| formula | symmetry | system | functional | remark | mean density of states in a window of roughly ±0.4 eV centred on EF [states/eV per atom] |
|---|---|---|---|---|---|
| Nb2Mo4IrAl | Pm | - | DFT-HSE06 | - | 0.790 |
| rutile WO2 | - | S at the O position, 12.5% S | r2SCAN-L | doubtful: the cells may differ in a second way, such as a distortion that only some of them made, so their differences needn't come from the stated change | 0.316 |